First-principles data

Task: estimate the r2SCAN meta-GGA result for Au-197 Mossbauer data on La2AuZn4Ge3 [P-4m2].
Answer: electric quadrupole splitting at the gold nucleus -2.73 mm/s, principal EFG component V_zz at the Au site -25.7 ×10²¹ V/m² and asymmetry parameter of the electric field gradient at Au 0.00

Task: estimate the r2SCAN meta-GGA result for Au-197 Mossbauer data on CaPdAuGe [P4/nmm].
Answer: electric quadrupole splitting at the gold nucleus -1.36 mm/s, principal EFG component V_zz at the Au site -12.9 ×10²¹ V/m² and asymmetry parameter of the electric field gradient at Au 0.00

Task: estimate the r2SCAN+rVV10 result for Au-197 Mossbauer data on La2Au2Bi [P4/mbm].
Answer: electric quadrupole splitting at the gold nucleus -1.40 mm/s, principal EFG component V_zz at the Au site -11.6 ×10²¹ V/m² and asymmetry parameter of the electric field gradient at Au 0.93

Q: What does r2SCAN+rVV10 give for Au-197 Mossbauer data on AuVI6 [C2/m]?
A: The electric quadrupole splitting at the gold nucleus is 0.59 mm/s, the principal EFG component V_zz at the Au site is 5.57 ×10²¹ V/m² and the asymmetry parameter of the electric field gradient at Au is 0.02.

Q: What does r2SCAN meta-GGA give for Ir-193 Mossbauer data on IrPtZn5 [P4/mmm]?
A: The electric quadrupole splitting at the iridium nucleus is 0.16 mm/s.

Task: estimate the r2SCAN meta-GGA result for Au-197 Mossbauer data on Y5IrAu2 [Pbam].
Answer: electric quadrupole splitting at the gold nucleus -2.95 mm/s, principal EFG component V_zz at the Au site -26.9 ×10²¹ V/m² and asymmetry parameter of the electric field gradient at Au 0.46

Q: What does r2SCAN meta-GGA give for Ir-193 Mossbauer data on V3RuIr2 [P4/mmm]?
A: The electric quadrupole splitting at the iridium nucleus is 1.51 mm/s, the principal EFG component V_zz at the Ir site is 9.79 ×10²¹ V/m² and the asymmetry parameter of the electric field gradient at Ir is 0.00.

Task: estimate the r2SCAN meta-GGA result for the 193Ir Mössbauer spectrum of Sc2Co3Ir [R-3m].
Answer: electric quadrupole splitting at the iridium nucleus -4.60 mm/s, principal EFG component V_zz at the Ir site -29.9 ×10²¹ V/m² and asymmetry parameter of the electric field gradient at Ir 0.00

Task: estimate the r2SCAN meta-GGA result for Ir-193 Mossbauer data on Mn4CoIrSi2 [P-4m2].
Answer: electric quadrupole splitting at the iridium nucleus -0.90 mm/s, principal EFG component V_zz at the Ir site -5.84 ×10²¹ V/m² and asymmetry parameter of the electric field gradient at Ir 0.00

Task: estimate the r2SCAN meta-GGA result for Au-197 Mossbauer data on Pt2AuIn4 [R-3m].
Answer: electric quadrupole splitting at the gold nucleus -3.70 mm/s, principal EFG component V_zz at the Au site -34.9 ×10²¹ V/m² and asymmetry parameter of the electric field gradient at Au 0.00

Q: What does r2SCAN meta-GGA give for Ir-193 Mossbauer data on GaIrSe3 [Pnma]?
A: The electric quadrupole splitting at the iridium nucleus is 1.33 mm/s, the principal EFG component V_zz at the Ir site is 8.52 ×10²¹ V/m² and the asymmetry parameter of the electric field gradient at Ir is 0.24.

Task: estimate the r2SCAN meta-GGA result for Au-197 Mossbauer data on Ir2AuIn4 [R-3m].
Answer: electric quadrupole splitting at the gold nucleus -4.83 mm/s, principal EFG component V_zz at the Au site -45.5 ×10²¹ V/m² and asymmetry parameter of the electric field gradient at Au 0.00

Task: estimate the r2SCAN meta-GGA result for Au-197 Mossbauer data on Ag3Au2Bi2 [C2/m].
Answer: electric quadrupole splitting at the gold nucleus 0.72 mm/s, principal EFG component V_zz at the Au site 6.13 ×10²¹ V/m² and asymmetry parameter of the electric field gradient at Au 0.83

Task: estimate the r2SCAN meta-GGA result for Au-197 Mossbauer data on Ba12SrAu6 [Im-3].
Answer: electric quadrupole splitting at the gold nucleus 2.22 mm/s, principal EFG component V_zz at the Au site 20.9 ×10²¹ V/m² and asymmetry parameter of the electric field gradient at Au 0.14

Q: What does r2SCAN meta-GGA give for Ir-193 Mossbauer data on Fe3IrPt2 [P4/mmm]?
A: The electric quadrupole splitting at the iridium nucleus is 0.60 mm/s, the principal EFG component V_zz at the Ir site is 3.86 ×10²¹ V/m² and the asymmetry parameter of the electric field gradient at Ir is 0.00.

Q: What does r2SCAN meta-GGA give for the 193Ir Mössbauer spectrum of Y3Zr3IrTe2 [P-62m]?
A: The electric quadrupole splitting at the iridium nucleus is 3.85 mm/s, the principal EFG component V_zz at the Ir site is 24.9 ×10²¹ V/m² and the asymmetry parameter of the electric field gradient at Ir is 0.00.